{"compound": "TiZrHf2O8", "space_group": "P-42m, No. 111", "system": "under biaxial strain of -1.5% in the (001) plane", "method": "HSE06", "theoretical electronic band gap [eV]": 5.17}
{"compound": "SnTi2WS8", "space_group": "C2/m, No. 12", "method": "vdW-DF-cx", "remark": "doubtful: it includes the strain energy of another functional's geometry", "E_f [eV per atom]": -0.99}
{"compound": "TiOF2", "space_group": "P4/mmm, No. 123", "method": "LDA", "V/N [A^3/atom]": 13.6}
{"compound": "K2Se5", "space_group": "P212121", "method": "PBE", "hole effective mass (harmonic mean over directions) [m₀]": 1.542}
{"compound": "hexagonal ZnS", "method": "PBE0", "theoretical electronic band gap [eV]": 4.14, "experiment": "band gap 3.91 eV (2H, 2 K, gap at Gamma)"}
{"compound": "Cr2Sr4O7", "space_group": "Cmce, No. 64", "method": "r2SCAN", "largest atomic spin magnetic moment [Bohr magnetons]": 2.810}
{"compound": "Sc2GaAlO6", "space_group": "P-6m2", "method": "PW91", "m_e* [m₀]": 0.55}
{"compound": "Sr2BaCl6", "space_group": "P-6, No. 174", "system": "under biaxial strain of -3% in the (0001) plane", "method": "BLYP", "hole effective mass (harmonic mean over directions) [m₀]": 1.340}